First-principles data

Task: estimate the DD-PBE0 on HSE06 geometries result for C on O's site next to a vacancy of O in bixbyite In2O3 [Ia-3] (charge +1, spin 1/2, about C1 symmetry, nucleus: In with 4 O at 2.06 to 2.30 Å and 1 C at 2.12 Å, 2.12 Å from the atom with the most spin) (remark: this charge is never the stable one).
Answer: quadrupole coupling eQVzz/h of ¹¹⁵In -337 MHz and net spin on the atom (in its Voronoi cell) -0.005 electrons

Task: estimate the DD-PBE0 on HSE06 geometries result for a hafnium–oxygen defect pair (Hf(In)–O(i)) in InGaZnO4 [P2/m, no. 10] (Ga and Zn ordered in rows, charge 0, spin 1/2, on the In site with 6 O at a mean 2.19 Å, about Cs symmetry, nucleus: In with 6 O at 2.09 to 2.25 Å, 4.45 Å from the atom with the most spin, mean of 2 alike) (remark: this charge is never the stable one).
Answer: quadrupole coupling eQVzz/h of ¹¹⁵In 228 MHz and net spin on the atom (in its Voronoi cell) 0.002 electrons